Computed values

When a substrate-free HfO2 film with a thickness of 6 cation layers, cut parallel to the (100) plane of the polar Pca21 crystal (polar axis along c, 1 O per surface replaced by 2 F each, per 25 Å² cell) is calculated with r²SCAN on r²SCAN+rVV10 geometries (remark: not checked against measurements), the surface formation energy (mean of both faces, relative to the crystal and free HF and H2O at 0 K) is -0.01 J/m², the relative energy ΔE with the bulk m-phase (P21/c) and isolated HF and H2O at 0 K as reference states is 59.7 meV per cation, the energy of the uncleaved crystal above the bulk monoclinic phase (space group P21/c) is 61.7 meV per cation, the oxygen-to-fluorine substitution energy of the bare film per O replaced by 2 F (reactant HF, byproduct H2O, negative if favorable) is -2.695 eV and the abs. face-to-face vacuum-level offset is 0.00 eV. When a substrate-free ZrO2 film with a thickness of 8 cation layers, cut parallel to the (110) plane of the polar Pca21 crystal (polar axis ∥ c, double-sided HCl adsorption at 3 per 37 Å² per face) is calculated with r²SCAN+rVV10 (remark: not checked against measurements), the surface formation energy (mean of both faces, relative to the crystal and free HCl at 0 K) is -0.39 J/m², the energy measured from the monoclinic (P21/c) bulk and a reservoir of free HCl at 0 K is -77.8 meV per cation, the energy of the uncleaved crystal above the bulk monoclinic phase (space group P21/c) is 34.8 meV per cation and the E_ads per HCl on the clean slab (negative if exothermic) is -1.758 eV. When the (102) surface plane of orthorhombic dinickel silicide (Pnma, orthorhombic) (outer planes as cut: Ni2/Ni2/Ni/Ni at depths of 0.0/0.3/0.8/1.2 Å, axes: 5.0 × 3.7 × 7.0 Å) is calculated with optB88-vdW//rev-vdW-DF2 (remark: not checked against measurements), the surface formation energy (at mid-range chemical potentials) is 2.36 J/m². We ran HSE06 on r²SCAN+rVV10 geometries on a free-standing (001) film of 8 cation layers cut from monoclinic (P21/c) Hf0.5Zr0.5O2 (Hf and Zr in alternate planes, with 2 × (O replaced by 2 F) on each face per 27 Å² cell) (remark: not checked against measurements) and found that its surface formation energy (mean of both faces, relative to the crystal and free HF and H2O at 0 K) is -0.98 J/m², its relative energy ΔE with the bulk m-phase (P21/c) and isolated HF and H2O at 0 K as reference states is -202.7 meV per cation, its energy of the uncleaved crystal above the bulk monoclinic phase (space group P21/c) is 0.1 meV per cation, its oxygen-to-fluorine substitution energy of the bare film per O replaced by 2 F (reactant HF, byproduct H2O, negative if favorable) is -2.093 eV, its abs. face-to-face vacuum-level offset is 0.11 eV and its ionisation energy minus that of the adsorbate-free film (taken from the bulk valence band edge, mean of both sides) is 1.89 eV. We ran LDA on r²SCAN+rVV10 geometries on the 3-cation-layer free-standing (001) slab of C2/m θ-Al2O3 (hkl relative to a 11.8 Å × 2.9 Å × 5.6 Å cell, unpassivated) (remark: not checked against measurements) and found that its surface formation energy (mean of both faces) is 2.17 J/m², its energy relative to the bulk α (corundum, R-3c) phase is 898.3 meV per cation, its energy of the crystal that it was cut from relative to the bulk α (corundum, R-3c) phase is 127.8 meV per cation and its abs. face-to-face vacuum-level offset is 0.59 eV. We ran PBEsol on r²SCAN+rVV10 geometries on an isolated slab of 10 cation layers cut parallel to the (010) plane of β-Ga2O3 (space group C2/m) (hkl relative to a 12.2 Å × 3.0 Å × 5.8 Å cell, unpassivated) (remark: not checked against measurements) and found that its surface formation energy (mean of both faces) is 1.36 J/m², its energy relative to the bulk β (C2/m) phase is 293.8 meV per cation and its abs. face-to-face vacuum-level offset is 0.00 eV. When the (10-12) surface plane of hexagonal tantalum disilicide (P6_422, hexagonal) (outer planes as cut: TaSi/Si/Si/Si at depths of 0.0/0.4/0.8/0.9 Å) is calculated with r²SCAN+rVV10//rev-vdW-DF2 (remark: not checked against measurements), the surface formation energy (at mid-range chemical potentials) is 2.96 J/m². When a free-standing (001) film of 6 cation layers cut from anatase (I41/amd) TiO2 (2×2 cell, with 1 × (O replaced by 2 Cl) on each face per 57 Å² cell) is calculated with PBEsol on r²SCAN+rVV10 geometries (remark: not checked against measurements), the surface formation energy (mean of both faces, relative to the crystal and free HCl and H2O at 0 K) is 0.64 J/m², the oxygen-to-chlorine substitution energy of the bare film per O replaced by 2 Cl (reactant HCl, byproduct H2O, negative if favorable) is -1.622 eV and the abs. face-to-face vacuum-level offset is 0.00 eV.